First-principles data

We ran rev-vdW-DF2 on an ordered monolayer of the silanetriol C8H20O3Si (O-H* + R-Si(OH)3 → O-Si(OH)2R* + H2O, R = octyl) on β-Si3N4(0001) surface with 6.0 OH/nm² and 6.0 NH/nm² (2 molecules per nm², 1 per cell) (remark: this kind of calculation missed its lab check; such changes were mostly too negative; the silanes aren't cross-linked) and found that its vacuum level shift ΔE_vac on coating, excluding band bending is -0.81 eV.
We ran TASK on r2SCAN geometries on As-doped 4H-SiC (P6₃mc, 1.3×10²¹ cm⁻³, 2.78% of Si sites substituted) (periodic array of neutral dopants, site beside 4 C (quasi-cubic), at the undoped r2SCAN lattice, site symmetry 3m, no spin-orbit coupling) (remark: not checked against measurements; another form is close in energy, and other methods may prefer it) and found that its zone-folding-corrected Fermi velocity ratio vF(doped)/vF(undoped band) is 0.95, its spectral weight retained by the unfolded band at EF is 92 %, its As band character at EF is 7.6 % and its pre-doping band weight on the replaced atom at EF is 1.8 %.